Computed values

## MgLa2Ni3Sb4 (P-4m2, tetragonal), neutral La vacancy (VLa), 30-site supercell, all Δμ = 0 relative to the elemental phases
MS-B86bl results
remark: doubtful: it includes the strain energy of another functional's geometry
formation energy: 3.42 eV

## YRhAl4Ge2 (R-3m, rhombohedral), (11-20) surface, 10.2 Å thick layer
HSEsol results
work function: 4.19 eV